DFT results

monoclinic ZrO₂ (space group P2₁/c), complex of zirconium-site tantalum and zirconium-site strontium, charge 0, spin 1/2, about C1 symmetry, nucleus: Zr with 7 O at 2.04 to 2.24 Å, 3.13 Å from the atom with the most spin
functional: DD-PBE0 on HSE06 geometries
remark: this charge is never the stable one; the isotropic part is numerically unsure by about 3 MHz; the isotropic part lacks core polarization
isotropic ⁹¹Zr hyperfine coupling a: 4.17 MHz

ordered Hf₀.₅Zr₀.₅O₂ (space group Pc), hafnium-site antimony, polar orthorhombic phase, Hf and Zr in alternate (001) planes, charge 0, spin 1/2, about C1 symmetry, nucleus: Zr with 7 O at 2.05 to 2.31 Å, 3.6 Å from the atom with the most spin
functional: r2SCAN on HSE06 geometries
remark: this charge is never the stable one; the isotropic part is numerically unsure by about 3 MHz; the isotropic part lacks core polarization; in a test radical the isotropic part was over 25% off the all-electron value
isotropic ⁹¹Zr hyperfine coupling a: 3.57 MHz

wurtzite AlN (space group P6₃mc), complex of aluminum-site zirconium and aluminum-site zinc, charge -1, spin 1/2, about Cs symmetry, nucleus: Zr with 5 N at 1.99 to 2.70 Å, part of the defect and with the most spin
functional: DD-PBE0 on HSE06 geometries
remark: hardly checked against measurements for such a metal; much of the isotropic part may be the PAW potential's error; the isotropic part is numerically unsure by about 3 MHz; the orbital term is left out, and may be large; the isotropic part lacks core polarization
isotropic ⁹¹Zr hyperfine coupling a: 111 MHz